First-principles data

## MnV2ZrO6 [R3, rhombohedral], Cd dopant on a vanadium site (site 1 of 2), 1 in 8
r²SCAN results
lattice constant a: 5.235 Å
lattice constant c: 14.13 Å
mean distance from the doped site to its 6 nearest neighbours: 2.255 Å
change in volume per atom: 2.072 %